First-principles data

methylated amorphous SiO2 (a model of SiOCH), with 2.8 Si-CH3 and 1.4 OH per nm², reaction O-H* + Mo(MeCp)(CO)2(NO) → O-Mo(CO)2(NO)* + MeCpH (Mo(MeCp)(CO)2(NO) = dicarbonyl(methylcyclopentadienyl)(nitrosyl)molybdenum), 1.45 nm² cell, gas at 10 Pa by transition-state theory on rev-vdW-DF2//r2SCAN+rVV10 (remark: this method missed its lab check on sticking probabilities; one patch of a glass that a learned potential made; the slab may have a lower form) => Arrhenius activation energy at 250 °C, relative to the adsorbed state 1.21 eV, lg(k/s⁻¹) for the reaction starting from the adsorbed state, 250 °C 0.9, log10 of the back-reaction rate constant in s⁻¹ at 250 °C 8.8, log10 of the reactive sticking coefficient at 250 °C -11.8